Crystal  Space group  Theory  Result
Re3As7  Im-3m, No. 229  DFT (r2SCAN)  interband ε2 (3 eV) 29; interband ε2 (5 eV) 22
Zn5PtNi4  P4/mmm, No. 123  DFT (r2SCAN)  interband ε2 (3 eV) 8.3; interband ε2 (5 eV) 7.8
Ir3Mn  I4/mmm, No. 139  DFT (r2SCAN)  interband ε2 (0.5 eV) 131; interband ε2 (0.75 eV) 74; interband ε2 (1 eV) 60; interband ε2 (1.25 eV) 54; interband ε2 (1.5 eV) 41; interband ε2 (2 eV) 42
Mo8W3Nb  Cmmm, No. 65  DFT (r2SCAN)  interband ε2 (0.5 eV) 25; interband ε2 (0.75 eV) 23; interband ε2 (1 eV) 23; interband ε2 (1.25 eV) 23; interband ε2 (1.5 eV) 28; interband ε2 (2 eV) 29
Al2CuY  R-3m, No. 166  DFT (r2SCAN)  interband ε2 (0.5 eV) 83; interband ε2 (0.75 eV) 38; interband ε2 (1 eV) 28; interband ε2 (1.25 eV) 22; interband ε2 (1.5 eV) 23; interband ε2 (2 eV) 20
GaCdRb2Sb2  Ibam, No. 72  r2SCAN+rVV10  interband ε2 (0.5 eV) 0.07; interband ε2 (0.75 eV) 11; interband ε2 (1 eV) 7.1; interband ε2 (1.25 eV) 3.3; interband ε2 (1.5 eV) 4.3; interband ε2 (2 eV) 15
Cu3BaSi  P4/nmm, No. 129  DFT (r2SCAN)  interband ε2 (0.5 eV) 22; interband ε2 (0.75 eV) 13; interband ε2 (1 eV) 12; interband ε2 (1.25 eV) 20; interband ε2 (1.5 eV) 18; interband ε2 (2 eV) 15
PaReAl2  P21/m  DFT (r2SCAN)  interband ε2 (0.5 eV) 41; interband ε2 (0.75 eV) 39; interband ε2 (1 eV) 38; interband ε2 (1.25 eV) 38; interband ε2 (1.5 eV) 31; interband ε2 (2 eV) 29